Computed values

r²SCAN+rVV10 gives the RuSi(110) [P2$_1$3]/GaAs(110) [F$\bar{4}$3m] interface a work of separation of 1.85 J/m², a shortest distance across of 2.34 Å and an interface dipole of 0.66 eV.
r²SCAN+rVV10 predicts that I41/amd Sn(100) on P-3m1 Ta2C(01-11) has a work of separation of 2.39 J/m², a shortest distance across of 2.43 Å and a contact potential of -0.49 eV.